Simulation summary

1. La1 O6 Ru1 Sb1 (P312, #149), bands: r2scan: r2SCAN meta-GGA width W of the frontier d bands 1.04 eV, strongest hopping in the frontier d bands 0.113 eV, spread of the frontier d orbitals' levels 0.10 eV